Computed values

Within DFT (r2SCAN), CsBiNb2O7 in Pmc21 is found to have a formation energy E_f of the most favorable swap defect between two different elements of 3.29 eV.

monoclinic Cu2ZnSiTe3S in No. 8 was studied in an optimally tuned hybrid (PBE-based), where its tuned fraction of short-range exact exchange equals 30.8 % and its ⟨r²⟩ − ⟨r⟩² of the Wannier function used for tuning equals 3.13 Å².

Within r2SCAN+U, monoclinic Mo4O11 in No. 7 is found to have a formation energy of a surface O vacancy of 3.55 eV.

triclinic Co7PdSi8 in No. 2 (spin polarisation off) was studied in DFT (r2SCAN), where its formation energy per atom equals -0.39 eV/atom.

Within r2SCAN+rVV10, Ag2Cd2SnSe5 in C2/m is found to have a compression modulus of 71 GPa.

Within r2SCAN+rVV10, triclinic Zn3Bi4Sb2 in No. 2 is found to have a formation energy per atom of 0.12 eV/atom.

tetragonal Ca2Pt7AlAs3 in No. 119 was studied in DFT (r2SCAN), where its average volume per atom equals 17.9 Å³/atom.

cubic Zn3Ga in No. 221 was studied in DFT (r2SCAN), where its elongation of the Wulff shape equals 1, its Wulff shape flatness equals 1, its average surface energy of the equilibrium crystal shape equals 0.587 J/m2, its formation energy of a 5 nm nanoparticle equals 0.134 eV/atom and its Wulff shape sphericity Ψ equals 0.96.

Within r2SCAN+rVV10, the (01-12) surface plane of rhombohedral Cs6OBr4 in No. 167 is found to have a surface energy of 0.26 J/m2.

Measurements on La2Sn2O7 (Fd-3m) find a band gap of 4.5 eV (pyrochlore). Within evGW0 from r2SCAN, La2Sn2O7 pyrochlore is found to have a smallest direct gap from eigenvalue self-consistent GW0 of 5.16 eV.

pyrochlore Tb2Ti2O7 was studied in HSEsol, where its average volume per atom equals 11.4 Å³/atom.

The (001) surface of Ba2Zr3S8 in C2/m was studied in r2SCAN+rVV10, where its surface energy equals 0.53 J/m2.

SrCu4In2 in I4/mcm was studied in DFT (r2SCAN), where its theoretical density equals 7.31 g/cm3, its formation energy ΔE_cp relative to the most competing phases equals 79 meV atom⁻¹, its cohesive energy E_c equals 3.35 eV/atom and its total DOS at the Fermi energy equals 0.45 per eV per atom.

orthorhombic ZrMnIr in No. 74 was studied in DFT (r2SCAN), where its theoretical density equals 11.48 g/cm3, its formation energy ΔE_cp relative to the most competing phases equals -38 meV atom⁻¹, its cohesive energy E_c equals 6.04 eV/atom and its total DOS at the Fermi energy equals 0.63 per eV per atom.

orthorhombic In3PTe3 in No. 31 was studied in DFT (r2SCAN), where its computed smallest direct band-gap energy E_g,dir equals 0.20 eV.

orthorhombic Ge2N3H in No. 36 was studied in DFT (r2SCAN), where its theoretical density equals 4.51 g/cm3, its formation energy ΔE_cp relative to the most competing phases equals -8 meV atom⁻¹ and its cohesive energy E_c equals 4.29 eV/atom.

Rh4AlSi3 in R3 was studied in DFT (r2SCAN), where its average volume per atom equals 13.1 Å³/atom.

Within hybrid DFT (HSE06), orthorhombic BaCaZnS3 in No. 62 is found to have a magnetic moment of 0.00 μB per atom.

La2Ga4O9 in Pbam was studied in hybrid DFT (HSE06), where its computed bandgap energy equals 4.51 eV.

A neutral oxygen vacancy in orthorhombic Sr2SnO4 in No. 64 (O-rich limit) was studied in DFT (r2SCAN), where its energy of formation equals 4.75 eV.

tetragonal LiNiNbO4 in No. 95 was studied in r2SCAN+U, where its formation energy per atom equals -2.37 eV/atom.

Within DFT (PBEsol), the (001) surface of HfTa2N in P4/nmm is found to have a surface energy of 2.11 J/m2.

When BaLu2Se4 (Pnma) is measured, the density is 6.97 g/cm³ (CaFe2O4 type, X-ray). orthorhombic BaLu2Se4 in No. 62 was studied in r2SCAN+rVV10, where its theoretical density equals 6.94 g/cm3, its formation energy ΔE_cp relative to the most competing phases equals -68 meV atom⁻¹ and its cohesive energy E_c equals 5.42 eV/atom.

monoclinic Zr2RhCu in No. 11 was studied in DFT (r2SCAN), where its formation energy per atom equals -0.53 eV/atom.